First-principles data

| compound | symmetry | case | theory | remark | energy of substitution [eV] |
|---|---|---|---|---|---|
| orthorhombic ScInN2 | No. 26 | zirconium at the scandium position (Zr(Sc)), 1/8 substitution | DFT (LDA) | doubtful: it includes the strain energy of another functional's geometry | 0.85 |
| Zr2Ni2P3 | P-1 | Fe substituting for Ni (site 1 of 2), 1 in 8 | DFT-PBEsol | - | 0.23 |
| monoclinic PtTe2 | No. 12 | gallium at the platinum position (Ga(Pt)), 1/12 substitution | HSE06+D3(BJ) | doubtful: it includes the strain energy of another functional's geometry | 0.16 |
| monoclinic Co3Se4O10Cl2 | No. 12 | indium at the cobalt position (In(Co)) (site 1 of 2), 1/6 substitution | DFT-HSE06 | doubtful: it includes the strain energy of another functional's geometry | 2.11 |
| infinite-layer CaCuO2 | - | platinum at the calcium position (Pt(Ca)), 1/8 substitution | MS2 | doubtful: it includes the strain energy of another functional's geometry | 7.74 |
| monoclinic P2Se | No. 11 | lead at the phosphorus position (Pb(P)) (next to 3 P), 1/16 substitution | SevenNet-0+D3(BJ) (machine-learned potential) | - | 0.12 |
| trigonal Ga5AlAs4Sb2 | No. 156 | silicon at the antimony position (Si(Sb)) (next to 4 Ga), 1/8 substitution | BEEF-vdW | doubtful: it includes the strain energy of another functional's geometry | 0.36 |
| orthorhombic ZrMoSi4C6 | No. 25 | hafnium at the zirconium position (Hf(Zr)), 1/4 substitution | DFT (LDA) | doubtful: it includes the strain energy of another functional's geometry | -0.21 |
| tetragonal WGe2 | No. 139 | copper at the germanium position (Cu(Ge)), 1/18 substitution | DFT-HSE06 | doubtful: it includes the strain energy of another functional's geometry | 0.78 |
| monoclinic RuIr2Cu2Al4 | No. 5 | gold at the ruthenium position (Au(Ru)), 1/4 substitution | DFT (LDA) | doubtful: it includes the strain energy of another functional's geometry | -0.01 |
| tetragonal VIr | - | arsenic at the iridium position (As(Ir)), 1/16 substitution | MACE-MPA-0 (machine-learned potential) | - | 0.94 |
| Heusler Co2FeSi | - | lead at the silicon position (Pb(Si)), 1/8 substitution | DFT-r2SCAN | - | 3.58 |